First-principles data

Within PBE0, TiGeSi4N8 in I-4 is found to have a calculated bandgap of 4.7 eV.